Calculated properties

* wurtzite Al0.75Sc0.25N with Be on 12.5% of the cation sites and compensating vacancies on 4.17% of the N sites, stress-free, one quasi-random Al30Sc12Be6N46 cell, single domain: LDA (remark: not checked against measurements) elastic constant C11 286 GPa, elastic constant C12 140 GPa, elastic constant C13 124 GPa, elastic constant C33 180 GPa, elastic constant C44 93 GPa
* wurtzite Al0.67Sc0.33N with Mg on 12.5% of the cation sites and compensating vacancies on 4.17% of the N sites, stress-free, one quasi-random Al26Sc16Mg6N46 cell, single domain: HSE06 (remark: not checked against measurements) elastic constant C11 263 GPa, elastic constant C12 132 GPa, elastic constant C13 117 GPa, elastic constant C33 156 GPa, elastic constant C44 97 GPa
* magnesium-doped wurtzite ZnO (66.7% of cation sites), zero stress, one Mg32Zn16O48 special quasirandom structure (SQS), single-domain: PBEsol (remark: not checked against measurements) elastic constant C11 193 GPa, elastic constant C12 107 GPa, elastic constant C13 97 GPa, elastic constant C33 157 GPa, elastic constant C44 48 GPa
* polar o-Hf0.5Zr0.5O2 with 25% of the cations replaced by Ti, at zero stress, single quasirandom Hf12Zr12Ti8O64 supercell without domain walls, tensor axes: 1 long axis, 3 along P (P = 0 in fluorite): r²SCAN+rVV10 (remark: not checked against measurements) elastic constant C11 210 GPa, elastic constant C22 361 GPa, elastic constant C33 358 GPa, elastic constant C23 100 GPa, elastic constant C13 33 GPa, elastic constant C12 63 GPa
* wurtzite GaN co-doped with Zn (12.5% of cation sites) and Zr (12.5% of cation sites), zero stress, one Ga36Zn6Zr6N48 special quasirandom structure (SQS), single-domain: LDA (remark: not checked against measurements) elastic constant C11 312 GPa, elastic constant C12 143 GPa, elastic constant C13 120 GPa, elastic constant C33 280 GPa, elastic constant C44 78 GPa
* wurtzite GaN with Zn on 12.5% of the cation sites and Sn on 12.5% of the cation sites, stress-free, one quasi-random Ga36Zn6Sn6N48 cell, single domain: PBEsol (remark: not checked against measurements; the gap is narrow, which makes responses unsure) elastic constant C11 309 GPa, elastic constant C12 123 GPa, elastic constant C13 92 GPa, elastic constant C33 333 GPa, elastic constant C44 79 GPa
* Pca2_1 HfO2:Zr (75% of cation sites) with the dopants placed in successive adjacent cation planes perpendicular to the polar phase's c axis, unstressed Zr24Hf8O64 supercell, single-domain, long axis labelled 1, positive 3 along the polarization relative to the fluorite parent phase: PBEsol (remark: not checked against measurements) elastic constant C11 375 GPa, elastic constant C22 382 GPa, elastic constant C33 370 GPa, elastic constant C23 127 GPa, elastic constant C13 114 GPa, elastic constant C12 149 GPa
* O-doped wurtzite Al0.75Sc0.25N with O on 6.25% of anion sites and charge-compensating vacancies on 2.08% of cation sites, (0001) film, equibiaxial strain +2%, one SQS realization (Al35Sc12N45O3), single polarization domain: LDA (remark: not checked against measurements) elastic constant C11 294 GPa, elastic constant C12 134 GPa, elastic constant C13 124 GPa, elastic constant C33 180 GPa, elastic constant C44 110 GPa
* polar orthorhombic (Pca21) ZrO2 with Ga on 6.25% of the cation sites and F on 3.12% of the anion sites, stress-free, one quasi-random Zr30Ga2O62F2 cell, single domain, axis 1 the long one and 3 along the polarization as counted from fluorite: HSE06 (remark: not checked against measurements) elastic constant C11 295 GPa, elastic constant C22 384 GPa, elastic constant C33 394 GPa, elastic constant C23 129 GPa, elastic constant C13 87 GPa, elastic constant C12 108 GPa
* polar orthorhombic (Pca21) Hf0.5Zr0.5O2 with Sn on 12.5% of the cation sites, stress-free, one quasi-random Hf14Zr14Sn4O64 cell, single domain, axis 1 the long one and 3 along the polarization as counted from fluorite: HSE06 (remark: not checked against measurements) elastic constant C11 221 GPa, elastic constant C22 385 GPa, elastic constant C33 371 GPa, elastic constant C23 112 GPa, elastic constant C13 35 GPa, elastic constant C12 84 GPa
* wurtzite AlN with Ca on 16.7% of the cation sites and Ti on 16.7% of the cation sites, (0001) film at 0% biaxial strain, one quasi-random Al32Ca8Ti8N48 cell, single domain: r2SCAN (remark: not checked against measurements) elastic constant C11 287 GPa, elastic constant C12 131 GPa, elastic constant C13 111 GPa, elastic constant C33 242 GPa, elastic constant C44 86 GPa
* wurtzite-type AlN with scandium on 16.7% of the cation sites, filling adjoining basal planes sequentially, no applied stress or strain, Al40Sc8N48 cell, mono-domain: r²SCAN+rVV10 elastic constant C11 354 GPa, elastic constant C12 133 GPa, elastic constant C13 121 GPa, elastic constant C33 317 GPa, elastic constant C44 93 GPa
* gallium-doped wurtzite Al0.67Sc0.33N (8.33% of cation sites), zero stress, one Al28Sc16Ga4N48 special quasirandom structure (SQS), single-domain: r2SCAN (remark: not checked against measurements) elastic constant C11 308 GPa, elastic constant C12 147 GPa, elastic constant C13 130 GPa, elastic constant C33 215 GPa, elastic constant C44 99 GPa
* wurtzite AlN co-doped with Ca (16.7% of cation sites) and Sn (16.7% of cation sites), zero stress, one Al32Ca8Sn8N48 special quasirandom structure (SQS), single-domain: HSE06 (remark: not checked against measurements) elastic constant C11 285 GPa, elastic constant C12 119 GPa, elastic constant C13 102 GPa, elastic constant C33 266 GPa, elastic constant C44 82 GPa
* boron-doped wurtzite AlN (4.17% of cation sites), (0001) film, equibiaxial strain -1%, one SQS realization (Al46B2N48), single polarization domain: LDA (remark: not checked against measurements) elastic constant C11 424 GPa, elastic constant C12 161 GPa, elastic constant C13 116 GPa, elastic constant C33 410 GPa, elastic constant C44 114 GPa
* Sc-substituted polar orthorhombic HfO2 with Sc on 6.25% of cation sites and 1.56% of the O sites vacant to compensate it, Hf30Sc2O63 SQS (one configuration), (111) film, in-plane strain -3% biaxial, single domain, long axis labelled 1, polarization axis labelled 3 with its sense taken from the fluorite parent: LDA (remark: not checked against measurements) elastic constant C11 466 GPa, elastic constant C22 426 GPa, elastic constant C33 405 GPa, elastic constant C23 155 GPa, elastic constant C13 169 GPa, elastic constant C12 213 GPa
* Ba-substituted polar orthorhombic ZrO2 with Ba on 6.25% of cation sites and 3.12% of the O sites vacant to compensate it, Zr30Ba2O62 SQS (one configuration), (001) film, in-plane strain 0% biaxial, single domain, long axis labelled 1, polarization axis labelled 3 with its sense taken from the fluorite parent: r2SCAN (remark: not checked against measurements) elastic constant C11 313 GPa, elastic constant C22 309 GPa, elastic constant C33 326 GPa, elastic constant C23 101 GPa, elastic constant C13 91 GPa, elastic constant C12 111 GPa
* polar orthorhombic (Pca21) ZrO2 with Y on 3.12% of the cation sites and Ta on 3.12% of the cation sites, stress-free, one quasi-random Zr30YTaO64 cell, single domain, axis 1 the long one and 3 along the polarization as counted from fluorite: LDA (remark: not checked against measurements) elastic constant C11 398 GPa, elastic constant C22 391 GPa, elastic constant C33 368 GPa, elastic constant C23 132 GPa, elastic constant C13 127 GPa, elastic constant C12 164 GPa
* Y-substituted polar orthorhombic HfO2 with Y on 6.25% of cation sites and 1.56% of the O sites vacant to compensate it, Hf30Y2O63 SQS (one configuration), (111) film, in-plane strain +3% biaxial, single domain, long axis labelled 1, polarization axis labelled 3 with its sense taken from the fluorite parent: LDA (remark: not checked against measurements) elastic constant C11 284 GPa, elastic constant C22 369 GPa, elastic constant C33 370 GPa, elastic constant C23 108 GPa, elastic constant C13 77 GPa, elastic constant C12 98 GPa
* wurtzite-type AlN, (0001) thin film under +1% epitaxial strain, equal biaxial, single domain: r2SCAN (remark: not checked against measurements) elastic constant C11 388 GPa, elastic constant C12 123 GPa, elastic constant C13 104 GPa, elastic constant C33 355 GPa, elastic constant C44 127 GPa
* polar orthorhombic (Pca21) ZrO2 with Gd on 6.25% of the cation sites and Nb on 6.25% of the cation sites, stress-free, one quasi-random Zr28Gd2Nb2O64 cell, single domain, axis 1 the long one and 3 along the polarization as counted from fluorite: PBEsol (remark: not checked against measurements) elastic constant C11 345 GPa, elastic constant C22 365 GPa, elastic constant C33 351 GPa, elastic constant C23 122 GPa, elastic constant C13 107 GPa, elastic constant C12 138 GPa
* Zn-doped wurtzite GaN with 12.5% cation substitution and compensating N vacancies on 4.17% of N sites, zero stress, one Ga42Zn6N46 special quasirandom structure (SQS), single-domain: r²SCAN+rVV10 (remark: not checked against measurements) elastic constant C11 312 GPa, elastic constant C12 123 GPa, elastic constant C13 93 GPa, elastic constant C33 347 GPa, elastic constant C44 81 GPa
* lutetium-doped wurtzite GaN (33.3% of cation sites), (0001) film, equibiaxial strain -2%, one SQS realization (Ga32Lu16N48), single polarization domain: PBEsol (remark: not checked against measurements) elastic constant C11 261 GPa, elastic constant C12 140 GPa, elastic constant C13 122 GPa, elastic constant C33 251 GPa, elastic constant C44 55 GPa
* Pca2₁ Hf0.5Zr0.5O2, Hf16Zr16O64 SQS (one configuration), (111) film, in-plane strain +2% biaxial, single domain, long axis labelled 1, polarization axis labelled 3 with its sense taken from the fluorite parent: PBEsol (remark: not checked against measurements) elastic constant C11 309 GPa, elastic constant C22 370 GPa, elastic constant C33 366 GPa, elastic constant C23 115 GPa, elastic constant C13 85 GPa, elastic constant C12 111 GPa
* wurtzite AlN with Ca on 25% of the cation sites and Si on 25% of the cation sites, stress-free, one quasi-random Al24Ca12Si12N48 cell, single domain: r²SCAN+rVV10 (remark: not checked against measurements) elastic constant C11 271 GPa, elastic constant C12 125 GPa, elastic constant C13 106 GPa, elastic constant C33 263 GPa, elastic constant C44 86 GPa
* polar orthorhombic (Pca21) ZrO2 with Sc on 3.12% of the cation sites and F on 1.56% of the anion sites, stress-free, one quasi-random Zr31ScO63F cell, single domain, axis 1 the long one and 3 along the polarization as counted from fluorite: r2SCAN (remark: not checked against measurements) elastic constant C11 353 GPa, elastic constant C22 384 GPa, elastic constant C33 379 GPa, elastic constant C23 126 GPa, elastic constant C13 102 GPa, elastic constant C12 135 GPa
* Y,Ga-codoped polar orthorhombic (Pca2_1) Hf0.5Zr0.5O2 with Y on 3.12% and Ga on 3.12% of the cation sites and compensating vacancies on 1.56% of the O sites, at zero stress, single quasirandom Hf15Zr15YGaO63 supercell without domain walls, tensor axes: 1 long axis, 3 along P (P = 0 in fluorite): r2SCAN (remark: not checked against measurements) elastic constant C11 337 GPa, elastic constant C22 393 GPa, elastic constant C33 391 GPa, elastic constant C23 130 GPa, elastic constant C13 102 GPa, elastic constant C12 137 GPa
* wurtzite AlN with Mg on 25% of the cation sites and Ta on 12.5% of the cation sites, (0001) film at +1% biaxial strain, one quasi-random Al30Mg12Ta6N48 cell, single domain: LDA (remark: not checked against measurements) elastic constant C11 291 GPa, elastic constant C12 127 GPa, elastic constant C13 119 GPa, elastic constant C33 183 GPa, elastic constant C44 96 GPa
* wurtzite GaN co-doped with Li (8.33% of cation sites) and Ta (8.33% of cation sites), zero stress, one Ga40Li4Ta4N48 special quasirandom structure (SQS), single-domain: HSE06 (remark: not checked against measurements) elastic constant C11 310 GPa, elastic constant C12 125 GPa, elastic constant C13 91 GPa, elastic constant C33 285 GPa, elastic constant C44 86 GPa
* Be-substituted polar orthorhombic HfO2 with Be on 3.12% of cation sites and 1.56% of the O sites vacant to compensate it, at zero stress, single quasirandom Hf31BeO63 supercell without domain walls, tensor axes: 1 long axis, 3 along P (P = 0 in fluorite): HSE06 (remark: not checked against measurements) elastic constant C11 345 GPa, elastic constant C22 392 GPa, elastic constant C33 383 GPa, elastic constant C23 121 GPa, elastic constant C13 97 GPa, elastic constant C12 133 GPa
* gallium-doped wurtzite Al0.67Sc0.33N (8.33% of cation sites), (0001) film, equibiaxial strain -2%, one SQS realization (Al28Sc16Ga4N48), single polarization domain: r2SCAN (remark: not checked against measurements) elastic constant C11 326 GPa, elastic constant C12 161 GPa, elastic constant C13 134 GPa, elastic constant C33 269 GPa, elastic constant C44 84 GPa
* scandium-doped wurtzite GaN (16.7% of cation sites), (0001) film, equibiaxial strain +1%, one SQS realization (Ga40Sc8N48), single polarization domain: r²SCAN+rVV10 (remark: not checked against measurements) elastic constant C11 306 GPa, elastic constant C12 129 GPa, elastic constant C13 111 GPa, elastic constant C33 288 GPa, elastic constant C44 88 GPa